Simulation summary

[LDA] MgRh2Pt in P4/mmm, #123, Cd(Mg), 1 in 8: DOS within ~0.4 eV of EF = 0.933 states/eV per atom
[rVV10] TiPt3Se8 in P-3m1, neutral Ti-on-Pt antisite (site 1 of 2), 36-atom cell (remark: doubtful: the average over energy may be far from the value at the Fermi level itself, and can even change the other way): DOS within ~0.4 eV of EF = 0.434 states/eV per atom
[PBEsol] gamma-Nb4N3 in I4/mmm, Ce substituting for Nb (4-fold site), 12.5% Ce: DOS within ~0.4 eV of EF = 0.593 states/eV per atom
[r²SCAN+D3(BJ)] NbWS4 in Cm, #8: DOS within ~0.4 eV of EF = 0.354 states/eV per atom
[r²SCAN+rVV10] TaFePt14 in P4/mmm, #123, neutral Fe(Pt) (site 3 of 5), 32-atom cell: DOS within ~0.4 eV of EF = 0.902 states/eV per atom, spin polarization near EF = -4.13 %, total magnetic moment per cell = 14.65 μB, largest local magnetic moment (spin contribution) = 3.592 μB
[r²SCAN] Y4Ir2Pd in R-3m, #166: DOS within ~0.4 eV of EF = 0.484 states/eV per atom
[HSEsol] Nb3Ni in Pm-3n, Cu substituting for Ni, 1 in 8: DOS within ~0.4 eV of EF = 0.833 states/eV per atom
[r²SCAN+D3(BJ)] TaMoS3Te in P2/m, #10, Sb(Mo), 1 in 4: DOS within ~0.4 eV of EF = 0.418 states/eV per atom
[r²SCAN+rVV10+SOC] TiMo3Te8 in Pmm2, #25, neutral Ti(Mo) (site 2 of 3), 24-atom cell: DOS within ~0.4 eV of EF = 0.657 states/eV per atom
[HSE06] Zr3Ti3FeSe2 in P31m, #157: DOS within ~0.4 eV of EF = 0.466 states/eV per atom
[HSE06] Hf6Zr2Mn in P-62m, Ti substituting for Zr, 1 in 6: DOS within ~0.4 eV of EF = 0.878 states/eV per atom
[r²SCAN+D3(BJ)-ATM] Rh2Al2Si in P-3m1, #164: DOS within ~0.4 eV of EF = 0.369 states/eV per atom